DFT-PBEsol predicts that FeNi2 (space group I4/mmm, No. 139) (+2.4% (001) biaxial strain) has an average DOS within approximately ±0.2 eV of the Fermi level of 0.778 states/eV per atom, a mean Fermi speed of 3.752 10⁵ m/s, a spin polarization P close to the Fermi level of -54.02 %, a maximum local spin moment of 2.597 μ_B, an E_strain of 9.185 meV/atom and a mean in-plane stress (negative in compression) of 5.758 GPa.